Calculated properties

According to r2SCAN+rVV10, monoclinic (P21/c) HfO2 with Sn on 3.12% of the cation sites and uncompensated vacancies on 3.12% of the O sites (stress-free, one quasi-random Hf31SnO62 cell) (remark: not checked against measurements) has a bulk modulus (Voigt–Reuss–Hill average) of 199 GPa and a Hill average of the shear modulus, μ_H of 98 GPa.
At the r2SCAN level, polar orthorhombic (Pca21) Hf0.5Zr0.5O2 with La on 6.25% of the cation sites and P on 6.25% of the cation sites (stress-free, one quasi-random Hf14Zr14La2P2O64 cell) (remark: not checked against measurements; the polar phase is strongly distorted; a more distorted form of the stress-free polar phase is lower; uncertain, as one strain is very soft) shows a bulk modulus (Voigt–Reuss–Hill average) of 158 GPa and a Hill average of the shear modulus, μ_H of 56 GPa.